Simulation summary

DFT-r2SCAN gives Hf3CN2 (space group P-62m) (on the lattice of Nb3CN2) a resistivity from phonons at 300 K (in the basal plane) of 69.60 μΩ cm, a resistivity from phonons at 300 K (along c) of 40.21 μΩ cm, an electron-phonon coupling constant λ of 1.210 and an electrons' mean free path at 300 K of 1.778 nm.

DFT-r2SCAN predicts that Cd2SrBa2 (space group #164) (on the lattice of Ba2SrIn2) has a resistivity from phonons at 300 K (in the basal plane) of 119.7 μΩ cm, a resistivity from phonons at 300 K (along c) of 67.17 μΩ cm, an electron-phonon coupling constant λ of 0.611 and an electrons' mean free path at 300 K of 3.093 nm.

DFT-r2SCAN gives Sc3TiZn4 (space group P4/mmm) a resistivity from phonons at 300 K (in the basal plane) of 33.66 μΩ cm, a resistivity from phonons at 300 K (along c) of 106.8 μΩ cm and an electrons' mean free path at 300 K of 3.839 nm.

DFT-r2SCAN predicts that Hf2SiAs3 (space group #115) has a resistivity from phonons at 300 K (in the basal plane) of 23.55 μΩ cm, a resistivity from phonons at 300 K (along c) of 135.1 μΩ cm, an electron-phonon coupling constant λ of 0.452 and an electrons' mean free path at 300 K of 7.303 nm.

DFT-r2SCAN gives Zn6RuCa2 (space group #164) a resistivity from phonons at 300 K (in the basal plane) of 38.78 μΩ cm, a resistivity from phonons at 300 K (along c) of 36.77 μΩ cm, an electron-phonon coupling constant λ of 0.456 and an electrons' mean free path at 300 K of 5.354 nm.

DFT-r2SCAN gives CuAgCd (space group #107) a resistivity from phonons at 300 K (in the basal plane) of 4.365 μΩ cm, a resistivity from phonons at 300 K (along c) of 5.546 μΩ cm, an electron-phonon coupling constant λ of 0.311 and an electrons' mean free path at 300 K of 18.53 nm.

DFT-r2SCAN predicts that PdNb6W (space group #139) has a resistivity from phonons at 300 K (in the basal plane) of 19.75 μΩ cm, a resistivity from phonons at 300 K (along c) of 32.56 μΩ cm, an electron-phonon coupling constant λ of 0.497 and an electrons' mean free path at 300 K of 5.474 nm.

DFT-r2SCAN gives Sc3As2S (space group #164) a resistivity from phonons at 300 K (in the basal plane) of 19.25 μΩ cm, a resistivity from phonons at 300 K (along c) of 19.25 μΩ cm, an electron-phonon coupling constant λ of 0.253 and an electrons' mean free path at 300 K of 9.908 nm.

DFT-r2SCAN gives Zn2ZrY (space group #123) a resistivity from phonons at 300 K (in the basal plane) of 49.45 μΩ cm, a resistivity from phonons at 300 K (along c) of 91.65 μΩ cm, an electron-phonon coupling constant λ of 0.419 and an electrons' mean free path at 300 K of 3.373 nm.

DFT-r2SCAN predicts that HfNb2C2 (space group R-3m) has a resistivity from phonons at 300 K (in the basal plane) of 15.69 μΩ cm, a resistivity from phonons at 300 K (along c) of 19.20 μΩ cm, an electron-phonon coupling constant λ of 0.241 and an electrons' mean free path at 300 K of 13.44 nm.

DFT-PBEsol predicts that Zr2O (space group #164) has a resistivity from phonons at 300 K (in the basal plane) of 42.23 μΩ cm, a resistivity from phonons at 300 K (along c) of 17.17 μΩ cm, an electron-phonon coupling constant λ of 0.424 and an electrons' mean free path at 300 K of 6.506 nm.

DFT-r2SCAN predicts that RuTi2 (space group #123) has a resistivity from phonons at 300 K (in the basal plane) of 37.64 μΩ cm, a resistivity from phonons at 300 K (along c) of 73.76 μΩ cm, an electron-phonon coupling constant λ of 0.853 and an electrons' mean free path at 300 K of 3.756 nm.